DFT results

Hf4ZrC4 (No. 87) was studied in r2SCAN, from the optical spectrum, where its plasma energy of the free electrons equals 3.44 eV.

Within r2SCAN+rVV10, Cu2HgSiTe3Se (No. 8) is found to have a shear modulus of 24 GPa and a Young's modulus of 63 GPa.

Within r2SCAN+rVV10, AgI4 (No. 1) is found to have a formation energy of -0.1 eV/atom.

Sc2Ti2O7 (No. 12) was studied in Boltzmann equation in r2SCAN, where its share of the lattice thermal conductivity that is tunnelling between modes at 300 K by the Boltzmann equation in r2SCAN equals 8.29 %, its ratio of the best direction's lattice thermal conductivity to the worst's at 300 K by the Boltzmann equation in r2SCAN equals 1.20, its lattice thermal conductivity in its worst direction at 300 K by the Boltzmann equation in r2SCAN equals 6.34 W/(m K), its mean width of the phonons, as a share of their frequency, at 300 K by the Boltzmann equation in r2SCAN equals 2.86 % and its mean lattice thermal conductivity in r2SCAN at 300 K equals 6.77 W/(m K).

Within r2SCAN meta-GGA, PdCd6(2 2 1) surface (No. 63) is found to have a work function of 4.0 eV.

Li6Sb2As (P-62m) was studied in r2SCAN meta-GGA, where its formation energy equals -0.7 eV/atom.

Within r2SCAN meta-GGA, Rh7Ge (No. 65) is found to have a bulk modulus of 263 GPa.

Within r2SCAN meta-GGA, tetragonal BiOCl is found to have an electron-phonon coupling λ with 0.05 electrons per atom in r2SCAN of 0.31, a logarithmic mean energy of the phonons that couple with 0.05 electrons per atom in r2SCAN of 23.5 meV, a superconducting temperature by anisotropic theory with 0.05 electrons per atom in r2SCAN of 0.2 K and a superconducting temperature with 0.05 electrons per atom in r2SCAN of 0.1 K.

skippenite (Bi2TeSe2) (R-3m) was studied in r2SCAN+rVV10, where its density equals 7.53 g/cm³, its energy above competing phases equals 40 meV/atom and its cohesive energy equals 2.93 eV/atom. When it is measured, the density is 7.94 g/cm³ (skippenite, calculated from X-ray cell).

SrCuBi (No. 194) was studied in r2SCAN meta-GGA, where its density equals 7.20 g/cm³, its energy above competing phases equals 36 meV/atom, its cohesive energy equals 3.30 eV/atom and its states at Fermi level equals 0.01 per eV per atom.

Within r2SCAN meta-GGA, Li2TiO3(1 0 -1) surface (No. 12) is found to have a surface energy of 0.8 J/m2.

Within r2SCAN meta-GGA, Fe6AlB2 (No. 71) is found to have a volume of 10 Å³/atom.

full-Heusler Fe2VAl (temperature: 300) was studied in GGA-PBEsol, where its share of the heat-carrying phonons' scattering that is by four-phonon collisions at 300 K by the Boltzmann equation in PBEsol equals 6.2 % and its free path beyond which half of the heat is carried at 300 K by the Boltzmann equation in PBEsol equals 56.9 nm.

Cu2GeTeS2 (No. 44) was studied in r2SCAN+rVV10, where its magnetic moment equals 0.0 μB/atom.

Within r2SCAN meta-GGA, Sr2LuBiO6 (P21/c) is found to have a calculated band gap of 2.5 eV.

Within Boltzmann equation in r2SCAN+rVV10, with Ge's mass set to 118.7, Cd2Ge2As3P (C2) (temperature: 300, mass of: Ge, mass: 118.7) is found to have a share of the lattice thermal conductivity that is tunnelling between modes at 300 K by the Boltzmann equation in r2SCAN, with one element's mass changed of 1.00 %, a share of the heat-carrying phonons' scattering that is by four-phonon collisions at 300 K by the Boltzmann equation in r2SCAN, with one element's mass changed of 15.0 %, a free path beyond which half of the heat is carried at 300 K by the Boltzmann equation in r2SCAN, with one element's mass changed of 231.1 nm, a lattice thermal conductivity along a at 300 K by the Boltzmann equation in r2SCAN, with one element's mass changed of 7.96 W/(m K), a lattice thermal conductivity along b at 300 K by the Boltzmann equation in r2SCAN, with one element's mass changed of 8.43 W/(m K) and a lattice thermal conductivity along c at 300 K by the Boltzmann equation in r2SCAN, with one element's mass changed of 8.24 W/(m K).